Simulation summary

Crystal; Symmetry; System; Theory; Remark; Equilibrium Ea for P-vacancy-assisted diffusion from the ground-state site, Mo-rich [eV]; Equilibrium activation energy Q for diffusion via P vacancies in the P-rich limit, measured from its lowest-energy site [eV]
MoP; P-6m2; Al in solid solution, chemical potentials bounded by the elemental phases or spontaneous vacancy formation, competing compounds not considered; PBEsol on r²SCAN geometries; the same calculation in r2SCAN missed its lab check; 3.62; 6.13